Formula, Symmetry, Case, Functional, Remark, Result
GeSe, -, "two-dimensional structure, -2% in-plane biaxial strain", LDA, -, ionization potential (IP) 4.0 eV
Li3Cu4NbO8, C2/m, "+2.4% [001] uniaxial strain, lateral dimensions fixed", GGA-PBEsol, -, DOS near EF (about ±0.4 eV) 0.255 states/eV per atom; spin polarization near EF 5.31 %; largest atomic spin magnetic moment 0.525 Bohr magnetons; energy difference ΔE with respect to the unstrained lattice 2.854 meV per atom; uniaxial stress (tension positive) 4.332 GPa
TlBiBr4, Cmmm, -, GGA-PBE, doubtful: it includes the strain energy of another functional's geometry, ΔEf -0.9 eV/atom
SnAu3, I4/mmm, -, r²SCAN, -, frequency of the lowest Γ-point optical mode (negative values denote imaginary frequencies) 62.95 1/cm
Mg3CdTe4, P-43m, -, GGA-PBEsol, -, polycrystalline shear modulus in the Voigt-Reuss-Hill approximation 12.18 GPa; E_Hill 33.01 GPa; stiffness matrix element C11 47.62 GPa; stiffness matrix element C12 32.90 GPa; stiffness matrix element C44 17.08 GPa
InGaAlN3, P3m1, pressurized to 1.5 GPa, PET-OMat-S (machine-learned potential), -, average volume per atom 13 Å³/atom
RuCoNi2Si8, Cm, -, GGA-PBEsol, -, minimum first-shell coordination distance d_min of Co 2.289 Å; longest Co bond length in the first coordination shell 2.337 Å
EuCo2Si2, I4/mmm, -3% isotropic strain within the (001) plane, GGA-PBE, -, magnetization M 1.4 μB per atom
Hf2CoNi2Si4, Imm2, pressurized to 12 GPa, GGA-PBE, -, longest Ni bond length in the first coordination shell 2.769 Å; volumetric strain -11.95 %
YScN2, C2/m, "+1.6% [100] uniaxial strain, lateral dimensions fixed", GGA-PBEsol, -, frequency of the lowest Γ-point optical mode (negative values denote imaginary frequencies) 101.7 1/cm
Ni3MoF12, I4/mmm, -, PBE+U, -, average volume per atom 15 Å³/atom
FeCo2Ni, P4/mmm, +1% biaxial strain in the (100) plane, GGA-PBEsol, -, DOS near EF (about ±0.2 eV) 0.902 states/eV per atom; average vF 3.079 10⁵ m/s; spin polarization near EF -60.29 %; largest atomic spin magnetic moment 2.600 Bohr magnetons; energy difference ΔE with respect to the unstrained lattice 1.297 meV per atom; mean in-plane stress σ∥ (positive = tensile) 2.188 GPa